| Formula | Space group | Case | Theory | Average volume per atom [A^3/atom] |
|---|---|---|---|---|
| yttrium scandium indium nitride YSc2InN4 | Cccm, No. 66 | - | PET-MAD-S 1.6+D3(BJ) (machine-learned potential) | 12 |
| HfTiN2 | P3m1 | -0.5% uniaxial strain along [1-100] | MACE-MPA-0 (machine-learned potential) | 11 |